Formula & Symmetry & Theory & Remark & Result \\
\hline
monoclinic Sn3S4Se2 & No. 8 & SevenNet-0 (machine-learned potential) & doubtful: it includes the strain energy of another functional's geometry & E_rel (reference: C2/m ordering, 39% unlike pairs) 7.037 meV/atom \\
trigonal ScYAlN3 & No. 156 & r2SCAN meta-GGA & doubtful: it includes the strain energy of another functional's geometry & enthalpy of formation -1.68 eV per atom \\